DFT results

Formula & Case & Method & Remark & Initial-state indium 1s core-electron binding energy minus its mean value in the film without defects [eV] & Initial-state In 1s core-level shift (CLS) from the same atom's binding energy in the pristine structure [eV] \\
\hline
low-density amorphous InGaZnO$_{4}$ (5.24 g/cm³) & In atom (with a share of the trapped electrons; neighbours O at 2.13, 2.14 and 2.15 Å; nearest metal Ga at 2.64 Å; 2.62 Å from the defect) at interstitial H (charge -1; as a hydroxyl; nearest metals Zn at 2.5 Å, Ga at 2.5 Å, In at 2.6 Å, In at 2.7 Å and Zn at 3.0 Å) & r2SCAN & not checked against measurements; a learned potential made the glass; metals trap two of the electrons, and in HSE06 such forms are almost never as stable as charge +1; includes a lasting rearrangement of the glass; without the cell's charged background, about 0.2 eV higher per unit of positive charge; with the core hole its sign may differ & 0.35 & 0.49 \\